Computed values

Crystal & Space group & Method & Result \\
\hline
trigonal Mg3Zn3TeS2Se3 & P31m & GGA-PBE & cell volume per atom 25.0 Å^3/atom \\
cubic potassium antimonide & Fm-3m & PET-OMAD-S (machine-learned potential) & B0 13 GPa \\